| Formula | Space group | System | Theory | Sn Mössbauer isomer shift with respect to CaSnO<sub>3</sub> or SnO<sub>2</sub> [mm/s] | Sn Mössbauer ΔE<sub>Q</sub> [mm/s] | V<sub>zz</sub> at the Sn nucleus [×10²¹ V/m²] | EFG asymmetry parameter η at the Sn site |
|---|---|---|---|---|---|---|---|
| LaAgSnTe<sub>3</sub> | P2<sub>1</sub>/m | 119Sn Mössbauer spectrum | r2SCAN+rVV10 | 3.70 | 0.50 | -5.90 | 0.33 |
| La<sub>5</sub>AuSn<sub>2</sub> | Pbam | 119Sn Mössbauer spectrum | DFT-r2SCAN | 1.85 | 0.40 | -4.36 | 0.85 |
| La<sub>3</sub>SnN<sub>2</sub> | Pmmn | 119Sn Mössbauer spectrum | r2SCAN+rVV10 | 2.08 | -1.98 | 23.6 | 0.26 |
| Y<sub>2</sub>SnSb | Cmcm | 119Sn Mössbauer spectrum | r2SCAN+rVV10 | 1.91 | 1.38 | -16.0 | 0.52 |